DFT results

Task: estimate the HSE06 result for AsBiK$_{2}$Yb$_{2}$ in P4mm.
Answer: calculated minimum direct band gap 1.36 eV, calculated SOC-corrected band gap 0.87 eV and calculated smallest same-k valence-to-conduction gap with SOC 0.90 eV

Task: estimate the r2SCAN+rVV10 result for AsPdSe$_{4}$ in P2/m.
Answer: Pd 4d orbital occupancy per atom 8.7, normalized first moment of the occupied Pd 4d projected density of states about E$_{F}$ -4.20 eV, As 4s orbital occupancy per atom 1.7, normalized first moment of the occupied As 4s projected density of states about E$_{F}$ -11.33 eV, As 4p orbital occupancy per atom 2.8 and Se 4p orbital occupancy per atom 4.3

Q: What does r2SCAN give for IrMgRhV in P4mm?
A: The saturation magnetization is 0.17 T and the spin polarisation P(E$_{F}$) is 34 %.

Task: estimate the r2SCAN result for Pt2Zn13 in P-1.
Answer: Pt 5d PDOS at E$_{F}$ (states/eV/Pt atom) 0.15 and Zn 3d PDOS at E$_{F}$ (states/eV/Zn atom) 0.005